Computed values

Crystal & Space group & System & Method & Theoretical band gap [eV] \\
\hline
ordered In0.5Ga0.5Se & - & nanosheet & HSE06@PBE & 2.4 \\
Zn5MgSe3Te3 & P3m1 & +3.38% shear deformation between [11-20] and [0001] & HSE06@PBE & 1.5 \\
SiWO5 & I4mm & under an applied pressure of 5 GPa & HSE06@PBE & 3.6 \\
TiSnPb2O6 & P21/c & - & HSE & 2.7 \\